Calculated properties

According to PBEsol+U+V, Li2FeO3 in No. 5 (element: Fe) has a mean linear-response U of 6.77 eV, a metal–ligand Hubbard ⟨V⟩ (LR) of 1.17 eV and a d character of the VBM (PBEsol+U+V) of 15 %. At the PBEsol+U+V level, NiFe5O8 in No. 166 (element: Fe) shows a mean linear-response U of 6.31 eV, a metal–ligand Hubbard ⟨V⟩ (LR) of 1.03 eV and a d character of the VBM (PBEsol+U+V) of 33 %. According to PBEsol+U+V, NiF3 in No. 148 (element: Ni) has a mean linear-response U of 9.48 eV, a metal–ligand Hubbard ⟨V⟩ (LR) of 1.44 eV and a d character of the VBM (PBEsol+U+V) of 7 %. At the PBEsol+U+V level, Ba2La2Cu2ZnSiO10 in No. 42 (element: Cu) shows a mean linear-response U of 9.69 eV, a metal–ligand Hubbard ⟨V⟩ (LR) of 1.02 eV and a d character of the VBM (PBEsol+U+V) of 7 %. According to PBEsol+U+V, FeF3 in Im-3 (element: Fe) has a mean linear-response U of 6.04 eV, a metal–ligand Hubbard ⟨V⟩ (LR) of 1.44 eV and a d character of the VBM (PBEsol+U+V) of 14 %. According to PBEsol+U+V, Cs4Ni3F12 in No. 10 (element: Ni) has a mean linear-response U of 6.98 eV, a metal–ligand Hubbard ⟨V⟩ (LR) of 1.07 eV and a d character of the VBM (PBEsol+U+V) of 23 %. According to PBEsol+U+V, CrVP2S6 in C2 (element: Cr) has a mean linear-response U of 6.82 eV, a metal–ligand Hubbard ⟨V⟩ (LR) of 0.47 eV and a d character of the VBM (PBEsol+U+V) of 23 %. At the PBEsol+U+V level, CaNiF5 in No. 15 (element: Ni) shows a mean linear-response U of 7.93 eV, a metal–ligand Hubbard ⟨V⟩ (LR) of 1.51 eV and a d character of the VBM (PBEsol+U+V) of 6 %. According to PBEsol+U+V, Ca3Fe2O5Cl2 in I4/mmm (element: Fe) has a mean linear-response U of 6.41 eV, a metal–ligand Hubbard ⟨V⟩ (LR) of 1.21 eV and a d character of the VBM (PBEsol+U+V) of 15 %. At the PBEsol+U+V level, FeMoO(PO4) in C2/c (element: Fe) shows a mean linear-response U of 7.16 eV, a metal–ligand Hubbard ⟨V⟩ (LR) of 0.94 eV and a d character of the VBM (PBEsol+U+V) of 50 %. According to PBEsol+U+V, Fe2VO4 in Imma (element: V) has a mean linear-response U of 6.00 eV, a metal–ligand Hubbard ⟨V⟩ (LR) of 1.06 eV and a d character of the VBM (PBEsol+U+V) of 35 %. According to PBEsol+U+V, VO in No. 12 (element: V) has a mean linear-response U of 5.92 eV, a metal–ligand Hubbard ⟨V⟩ (LR) of 0.70 eV and a d character of the VBM (PBEsol+U+V) of 80 %. At the PBEsol+U+V level, AgCo2GaSe4 in No. 31 (element: Co) shows a mean linear-response U of 6.47 eV, a metal–ligand Hubbard ⟨V⟩ (LR) of 0.52 eV and a d character of the VBM (PBEsol+U+V) of 27 %. At the PBEsol+U+V level, CaMnSi2O6 in C2 (element: Mn) shows a mean linear-response U of 6.35 eV, a metal–ligand Hubbard ⟨V⟩ (LR) of 0.91 eV and a d character of the VBM (PBEsol+U+V) of 27 %. According to PBEsol+U+V, BaFe2O4 in Ama2 (element: Fe) has a mean linear-response U of 6.32 eV, a metal–ligand Hubbard ⟨V⟩ (LR) of 1.53 eV and a d character of the VBM (PBEsol+U+V) of 14 %. According to PBEsol+U+V, VReCl6 in P-31m (element: Re) has a mean linear-response U of 2.70 eV, a metal–ligand Hubbard ⟨V⟩ (LR) of 0.02 eV and a d character of the VBM (PBEsol+U+V) of 46 %. At the PBEsol+U+V level, TiVF6 in P312 (element: V) shows a mean linear-response U of 7.00 eV, a metal–ligand Hubbard ⟨V⟩ (LR) of 1.60 eV and a d character of the VBM (PBEsol+U+V) of 83 %. At the PBEsol+U+V level, CrMoO3 in No. 148 (element: Mo) shows a mean linear-response U of 4.54 eV, a metal–ligand Hubbard ⟨V⟩ (LR) of 0.95 eV and a d character of the VBM (PBEsol+U+V) of 59 %. According to PBEsol+U+V, BaReO3 in No. 221 (element: Re) has a mean linear-response U of 4.17 eV, a metal–ligand Hubbard ⟨V⟩ (LR) of 1.19 eV and a d character of the VBM (PBEsol+U+V) of 43 %. According to PBEsol+U+V, CsVCl3 in No. 194 (element: V) has a mean linear-response U of 5.17 eV, a metal–ligand Hubbard ⟨V⟩ (LR) of 0.20 eV and a d character of the VBM (PBEsol+U+V) of 65 %. According to PBEsol+U+V, Mn2AgAsSe in Cm (element: Mn) has a mean linear-response U of 5.47 eV, a metal–ligand Hubbard ⟨V⟩ (LR) of 0.21 eV and a d character of the VBM (PBEsol+U+V) of 33 %. At the PBEsol+U+V level, NiTiO2F2 in No. 109 (element: Ni) shows a mean linear-response U of 7.88 eV, a metal–ligand Hubbard ⟨V⟩ (LR) of 0.98 eV and a d character of the VBM (PBEsol+U+V) of 4 %. According to PBEsol+U+V, Nb2O3I4 in No. 11 (element: Nb) has a mean linear-response U of 4.03 eV, a metal–ligand Hubbard ⟨V⟩ (LR) of 0.74 eV and a d character of the VBM (PBEsol+U+V) of 8 %. At the PBEsol+U+V level, Cs4NiO5 in No. 2 (element: Ni) shows a mean linear-response U of 9.00 eV, a metal–ligand Hubbard ⟨V⟩ (LR) of 1.26 eV and a d character of the VBM (PBEsol+U+V) of 0.0 %.